| Compound | Symmetry | Theory | Shear modulus [GPa] | Young's modulus (Y) [GPa] |
|---|---|---|---|---|
| ZnCd₆Sb₂Te₄ | C2/c, No. 15 | r2SCAN+rVV10 | 16 | 42 |
| In₂Zn₃Au₁₀Hf₅ | I4/mmm, No. 139 | DFT (r2SCAN) | 24 | 69 |
| Ba₂CuAs₂O₈ | C2/m, No. 12 | r2SCAN+U | 22 | 58 |
| SnCoNb | F-43m, No. 216 | DFT (r2SCAN) | 86 | 220 |
| RbGa₄O₄H₃F₈ | P1, No. 1 | DFT (r2SCAN) | 40 | 101 |
| SnTiMg₂O₆ | R3, No. 146 | DFT (r2SCAN) | 86 | 220 |
| Al₂Ni₃Ge | P-3m1, No. 164 | DFT (r2SCAN) | 64 | 172 |
| Cu₂Pt₃Mg | Cmmm, No. 65 | DFT (r2SCAN) | 68 | 182 |